DFT results

Within r²SCAN, an O atom (bonded to 1 In and 3 Zn; 3.26 Å from the defect) at interstitial H (charge -1; as H on metal; nearest metals In at 1.9 Å, Ga at 2.0 Å, Zn at 2.6 Å, Ga at 3.1 Å and Zn at 3.4 Å) in amorphous InGaZnO4 (remark: not checked against measurements; a learned potential made the glass; usually not the lowest form at this charge; without the cell's charged background, about 0.2 eV higher per unit of positive charge; with the core hole its sign may differ) is found to have an O 1s XPS binding energy shift (initial-state approximation) referenced to the mean of all O sites in the defect-free film of 0.04 eV and an initial-state O 1s core-level shift (CLS) from the same atom's binding energy in the pristine structure of -0.04 eV.